Formula, Symmetry, System, Functional, Remark, Result
θ-Al2O3, C2/m, "Mg on Al's site next to N on O's site, charge +1, spin 1/2, on the O site with 3 Al at a mean 1.83 Å and the Al site with 6 O at a mean 1.93 Å, about C1 symmetry, nucleus: O with 3 Al at 1.76 to 1.88 Å, 2.56 Å from the atom with the most spin", hybrid DFT (HSE06), -, isotropic ¹⁷O hyperfine coupling a -8.00 MHz; axial ¹⁷O hyperfine coupling b (A∥ = a + 2b) -4.70 MHz; quadrupole coupling eQVzz/h of ¹⁷O 2.98 MHz; field-gradient asymmetry η 0.45; net spin on the atom (in its Voronoi cell) 0.025 electrons; net s spin on the atom (in its PAW sphere) 0.001 electrons
β-Ga2O3, C2/m, "Be on Ga's site next to S on O's site, charge 0, spin 1/2, on the Ga site with 4 O at a mean 1.84 Å and the O site with 3 Ga at a mean 1.91 Å, about Cs symmetry, nucleus: O with 4 Ga at 1.87 to 2.09 Å, 2.99 Å from the atom with the most spin, mean of 2 alike", r²SCAN on HSE06 geometries, this charge is never the stable one; in a test radical the isotropic part was over 25% off the all-electron value, isotropic ¹⁷O hyperfine coupling a -3.69 MHz; axial ¹⁷O hyperfine coupling b (A∥ = a + 2b) -3.37 MHz
"(000-1) face of 4H-SiC with a monolayer of H, one on each top C atom", -, "etch step (*Si)3CH + O(g) → (*Si)3C• + OH(g) (O• taking H), periodic surface cell, 0.98 nm² in area", rev-vdW-DF2//r²SCAN+rVV10, r2SCAN+rVV10 missed its lab check on barriers; its electronic state is in doubt; on the hexagonally stacked one of this polytype's two terraces; semilocal DFT tends to lower or remove radicals' barriers, "reverse barrier (from the adsorbed products) 0.35 eV; overall barrier (largest rise from any state to a later one, desorption included) 0.65 eV"
"initially bare Ir(100), after adsorbing 0.9 I per nm²", -, 1.18 nm² cell, rev-vdW-DF2//r²SCAN+rVV10, r2SCAN+rVV10 missed its lab check on level shifts, work function 5.28 eV; change in work function from the unmodified surface -0.52 eV